Compound  Symmetry  Case  Theory  Result
ZnGeO₂  Pca2₁, #29  -  DFT (r2SCAN)  ρ_calc 4.93 g cm⁻³; energy relative to competing phases 40 meV atom⁻¹; energy of cohesion 4.25 eV/atom
Ba₂Ag₄O₃  Cmcm, #63  -  DFT (r2SCAN)  ρ_calc 7.63 g cm⁻³; energy relative to competing phases 45 meV atom⁻¹; energy of cohesion 3.99 eV/atom; density of states at the Fermi level 0.12 per eV per atom
ordered Ga₀.₅Al₁.₅O₃  P1̄, #2  -  hybrid DFT (HSE06)  net magnetic moment μ 0.00 μB/atom
KBi₂ScTiOs₂O₁₂  P1, #1  -  hybrid DFT (HSE06)  V/N 13.0 Å3/atom
Mn₃CoAl₁₀  P6₃/mmc, #194  -  DFT (r2SCAN)  spin-spiral stabilization energy relative to the most stable collinear configuration 0.0 meV per magnetic atom; turn angle per unit length of the magnetic spiral 0 ° per nm; angle away from parallel or antiparallel alignment for the spiral's nearest rotating spins 0.00 °
Cd₂Ga₃P₃Se₂  P6₃/mmc, #194  -  r2SCAN+rVV10  heat of formation -0.27 eV/atom
ordered Mg₀.₅Zn₀.₅S  I4̄2d, #122  -  DFT (r2SCAN)  bulk modulus K 68 GPa
ScSn₂Bi₃  P3m1, #156  -  r2SCAN+rVV10  V/N 32.3 Å3/atom
Cu2HfO3  P-62m  -  DFT (r2SCAN)  ρ_calc 7.30 g cm⁻³; energy relative to competing phases 110 meV atom⁻¹; energy of cohesion 5.83 eV/atom
Mn₄Ni₂PdCu₉  P4/mmm, #123  -  DFT (r2SCAN)  transport spin polarization for the optimal current direction 37 %; maximum altermagnetic spin splitting 0.73 eV; mean altermagnetic spin-splitting energy ⟨ΔE⟩ 0.104 eV; energy of the lowest non-altermagnetic order relative to the lowest altermagnetic order 29.9 meV per magnetic atom
Ni₂FeAlV₂O₈  C2/m, #12  -  r2SCAN+U  computed E_gap 1.12 eV
Ge₆AsTe₆Br₃  R3m, #160  (101̄0) face  r2SCAN+rVV10  surface energy γ 0.26 J/m2
Au2(O2)F6  C2/m  -  r2SCAN+rVV10  heat of formation -0.88 eV/atom
Y₃NiBS₇  P6₃, #173  double counting: following, bands: pbesol, kelvin: 600  PBEsol+DMFT at 600 K  relative spectral weight of the magnetic ions at the poorer edge of that gap 28 %
LaPd₆Si₃  P42₁2, #90  -  DFT (r2SCAN)  ρ_calc 8.35 g cm⁻³; energy relative to competing phases 191 meV atom⁻¹; energy of cohesion 4.88 eV/atom; density of states at the Fermi level 0.48 per eV per atom
Lu2ZrO5  P-1  -  DFT (r2SCAN)  ρ_calc 8.27 g cm⁻³; energy relative to competing phases 52 meV atom⁻¹; energy of cohesion 7.35 eV/atom